Simulation summary

crystal; space group; case; functional; calculated VBM–CBM gap [eV]
monoclinic In6SSe3Te2; Cm; -; DFT-LDA; 0.26
trigonal MoS3TeW; P3m1; [1-100], [0001] shear strain component = +1.5%; DFT-LDA; 0.44
orthorhombic BrFNa2; Pmmn; under biaxial strain of -1.6% in the (100) plane; DFT (PBE); 3.44
trigonal HgSeTe2Zn2; P3m1; under biaxial strain of -2.4% in the (0001) plane; DFT (PBEsol); 0.00